Computed values

AuCu3-type Pd₃Yb was studied in r2SCAN, where its formation energy equals -0.7 eV atom⁻¹. monoclinic O₇P₂Ta [P2₁] was studied in r2SCAN, where its energy above the hull (EAH) equals 72 meV/atom, its cohesive energy of the solid equals 5.95 eV atom⁻¹, its calculated density equals 4.21 g/cc and its formation energy per atom including spin-orbit coupling equals -2.489 eV atom⁻¹.